We ran PBEsol on CaF6VZn (P312) (on the lattice of SrVZnF6) and found that its max. atomic spin moment ms is 2.389 μ_B.
When N2Ti3Zr (Imma) (at 2 GPa) is calculated with r2SCAN, the density of states within about 0.4 eV of the Fermi energy is 0.482 states/eV per atom.
We ran r2SCAN on S5Sn4Sr2Te (C2) and found that its atomic volume is 28.5 Å^3/atom.
We ran PET-OMat-S (machine-learned potential) on Al3IrRh2Ru3Ti3 (Imm2) and found that its bulk modulus is 206 GPa.